According to DFT (PBE), B$_2$Li$_{12}$Si$_3$ (space group R-3m, rhombohedral) has an atomic volume of 13.5 Å^3/atom.

According to r2SCAN meta-GGA, InNbO4 (space group P2/c) has a formation enthalpy of -2.51 eV atom⁻¹.